DFT results

Calculations on aqueous-phase acidic Si–F hydrolysis with H3O⁺ in a SiH2(SiH3)–F cluster representing silicon after halogen etching (microsolvated by 3 extra waters, 1 mol/L etchant, associative route) with ωB97M-V/SMD//B3LYP-D4 (remark: this method missed its lab check; probably too high, as the hydronium must stay beside the bond) yield an electronic energy of the entrance-channel complex relative to the separated-reactant asymptote of -22.0 kJ mol⁻¹, a ΔE_el(separated reactants → intermediate adduct) of -17.1 kJ mol⁻¹, a relative electronic energy of transition state 2 (Si-F scission and H transfer, separated reactants as zero) of 24.8 kJ mol⁻¹ and a relative electronic energy of the product complex (separated reactants set to zero) of 12.1 kJ mol⁻¹. Calculations on the reaction TiCl4(g) + 13/3 Al(CH3)3(g) + 13/2 H2(g) → Al3Ti(s) + 4/3 AlCl3(g) + 13 CH4(g) with optB88-vdW//rev-vdW-DF2 (remark: this method missed its lab check, putting depositions too far uphill) yield an electronic energy of reaction of -8.83 eV, a reaction free energy ΔG(T = 200 °C, p_i = 1 bar for each gas) of -7.94 eV, a reaction free energy ΔG(T = 300 °C, p_i = 1 bar for each gas) of -7.98 eV and a reaction free energy ΔG(T = 400 °C, p_i = 1 bar for each gas) of -7.97 eV.